Simulation summary

potassium sodium iridium hydride K2NaIrH6 (Fm-3m), Ti_Ir center, 1-in-4 replacement | MS2 (remark: doubtful: it includes the strain energy of another functional's geometry) | substitution energy 1.41 eV